Calculated properties

At the rev-vdW-DF2 level, the reaction Al(N(CH3)3)* → Al* + N(CH3)3* on Al/Cu-terminated η2-CuAl(001) (axes b < c < a) shows a d(Al–N) at the transition state for the bond being cleaved of 3.29 angstrom, a ν‡ (magnitude of the imaginary frequency, fixed slab) of 38 1/cm, a q_ads(TS), net Bader charge of 0.26 e and a ZPE(TS) − ZPE(reactant state) of -0.06 eV. According to rev-vdW-DF2, the reaction Al(N(CH3)2)3* → Al(N(CH3)2)2* + N(CH3)2* on Al/Ni-terminated NiAl(110) precovered with 3.0 (Cp) per nm² (1.64 nm² cell) (remark: the layer rearranges into a higher form than its reference, and a lower one may exist) has a d(Al–N) at the transition state for the bond being cleaved of 2.76 angstrom, a ν‡ (magnitude of the imaginary frequency, fixed slab) of 102 1/cm, a q_ads(TS), net Bader charge of -0.52 e and a ZPE(TS) − ZPE(reactant state) of 0.06 eV.